{"formula": "Mg3CdZn2Se6", "sg": "P3m1", "xc": "DFT-PBE", "enthalpy of formation [eV per atom]": -0.9}
{"formula": "trigonal HfSiC2", "sg": "P3m1, trigonal", "xc": "DFT-PBE", "enthalpy of formation [eV per atom]": -0.1}